pyrite-type SiN₂, -2.4% uniaxial strain along [001] by mBEEF => theoretical smallest direct gap 6.417 eV